Calculated properties

r²SCAN+rVV10 predicts that the band of the Mo-Cl stretch of Cl bonded to Mo and W (mixed with the Mo-Cl stretch of Cl bonded to Mo and two W; one mode per cell) at the reacting site before the step MoCl3* → MoCl2* + Cl* (earlier: MoCl5 dissociates at its bond to Cl, then the fragment gives Cl to the face) on bare W(110) (1.1 nm² cell) (remark: such values missed their lab check in r2SCAN+rVV10; one Cl had left the Mo atom beforehand, which the equation doesn't show) has a harmonic frequency of 308 cm-1.
RPBE on r²SCAN geometries gives W-site Ta in amorphous Ni₅₅W₄₅ (site-averaged) (remark: not checked against measurements; a learned potential made the glass; only 1 site gave a value; sites were chosen for an easy hop of the host's atom) a solute–vacancy binding energy for an adjacent W vacancy (positive = attraction) of 0.08 eV and an Em (hop into adjacent W vacancy) of 0.61 eV.
HSE06-D3(BJ)//r²SCAN+rVV10 predicts that the reaction InMe3 → InMe2* + Me* (dissociative adsorption) on bare wurtzite ZnO(10-10) (1.34 nm² cell) (remark: r2SCAN+rVV10 missed its lab check on barriers; a lower path may exist) has an activation barrier relative to the adsorbed state of 0.70 eV, a ΔE‡ measured from the infinitely separated reactants of -1.24 eV and a reverse barrier of 0.70 eV.
HSE06 ΔSCF on r²SCAN+rVV10 geometries gives a surface N atom (bonded to 2 Si, and to Si of the adsorbate; 0.2 Å below the adsorbate-free surface's top heavy atom; N-Si 1.73 to 1.74 Å, N-adsorbate Si 1.76 Å) beside reacted Si2H6 (split into SiH2 (on N and Si), H (on Si) and SiH3 (on N and Si)) on β-Si₃N₄ (0001) surface without adsorbates (adsorbed at a surface density of 0.67 × 10¹⁴ per cm²) (remark: its lab check passed, but had no case like this; the surface is metastable, as it has a lower form; other products may be lower) a binding energy Eb of the nitrogen 1s level with respect to the vacuum level of the surface without adsorbates (calibrated to one measured line) of 402.99 eV and an EB(N 1s) − EB(substrate N 1s) of 0.33 eV.
transition-state theory on r²SCAN+rVV10 predicts that the reaction O-Co(C5H5)* + H2 → O-CoH* + CpH (co-reactant's ligand exchange; following O-H* + CoCp2 → O-Co(C5H5)* + CpH; the grafted Co is bonded to one O and one OH of the surface) on SiO₂(101) surface (α-cristobalite) bearing 4.9 OH/nm² as single silanols (1.63 nm² simulation cell) (remark: this method missed its lab check on barriers; a spin crossing wasn't calculated; the products lie above the transition state; the reference surface isn't in its lowest form) has a log k (base 10, s⁻¹) referenced to the adsorbed state, T = 100 °C of 3.6, a log k (base 10, s⁻¹) referenced to the adsorbed state, T = 200 °C of 5.5, a log k (base 10, s⁻¹) referenced to the adsorbed state, T = 300 °C of 6.8 and a log k (base 10, s⁻¹) referenced to the adsorbed state, T = 400 °C of 7.7.
optB86b-vdW on r²SCAN geometries predicts that Nb migration by the vacancy mechanism in IrSi in Pnma (on Ir's site, paired with a vacancy of Ir, axes b < a < c, rich limits set by the pure elements or spontaneous vacancies, ignoring other compounds) (remark: the same calculation in r2SCAN missed its lab check; an upper bound; diffusion in real samples may be far faster) has an activation energy of diffusion with equilibrium vacancies, Ir-rich of 4.34 eV and an activation energy of diffusion with equilibrium vacancies, Si-rich of 3.04 eV.
r²SCAN+rVV10 predicts that the reaction AlCH3(g) + H* → AlH(CH3)* (insertion in a surface bond) at a surface Si atom on H-covered 4H-SiC(11-20) (1.07 nm² cell) (remark: charges from the smooth valence density) has a Bader charge on the reacting Si atom in the transition state of 2.00 e, a Bader charge on the reacting H atom in the transition state of -0.71 e and a Bader charge on the reacting Al atom in the transition state of 1.48 e.
rev-vdW-DF2 on r²SCAN+rVV10 geometries gives the reaction S-S + HBr → S-Br + H-S of one molecule with one S-S bond in vitreous GeS₂ (one 2.06 Å bond taken as representative, with the attacked S bonded to 1 S and 1 Ge and the leaving S bonded to 1 S and 1 Ge at an angle of 102° to the bond) (remark: barely checked against measurements; a learned potential made the glass; probably about 0.2 eV too low, to judge by coupled cluster on molecules; the highest of 2 saddles; a higher saddle may lie on the way) a reaction barrier measured from the free molecule and the empty glass of 0.91 eV and an E_act with respect to the molecule's most favorable state next to the bond of 1.43 eV.